Formula & Symmetry & Case & Functional & Remark & Result \\
\hline
half-Heusler HfPtGe & - & - & DFT (LDA) & - & m$_h$* (harmonic average over directions) 0.283 m₀ \\
ScGaAl$_4$N$_6$ & Cm & - & DFT (PBEsol) & - & density 3.795 g cm⁻³; average nearest-neighbour interatomic distance 1.908 Å; lattice constant a 11.58 Å; lattice parameter b 3.186 Å; c 7.485 Å; ∠(a, c) of the conventional cell 103.6 deg \\
anti-K2NiF4-type Sr$_4$Sb$_2$O & - & - & SevenNet-l3i5 (machine-learned potential) & - & lowest zone-centre optic mode frequency (negative when imaginary) -76.31 cm^-1 \\
Sc$_2$InGaO$_6$ & P$\bar{3}$m1 & - & DFT (LDA) & - & m$_e$* 0.30 m₀ \\
Mn2PBr & R-3m & - & DFT (PBE) & - & formation energy -0.35 eV/atom \\
KNbSe$_3$ & R3m & - & MACE-MPA-0+D3(BJ) (machine-learned potential) & doubtful: the cell is unstable against strain in DFT & elastic modulus C$_{11}$ 52.36 GPa; elastic modulus C$_{12}$ 38.27 GPa; elastic modulus C$_{13}$ 28.74 GPa; elastic modulus C$_{33}$ 53.09 GPa; elastic modulus C$_{44}$ -0.01 GPa \\
HfNb$_2$N$_3$ & I4/mmm & - & DFT (r2SCAN) & - & lattice constant a 3.134 Å; c 13.57 Å; density 10.12 g cm⁻³; average nearest-neighbour interatomic distance 2.179 Å \\
Zr$_2$Nb$_3$C$_2$N$_3$ & R3m & under biaxial strain of +2% in the (11$\bar{2}$0) plane & PET-OMat-S (machine-learned potential) & - & cell volume per atom 12.0 Å³/atom \\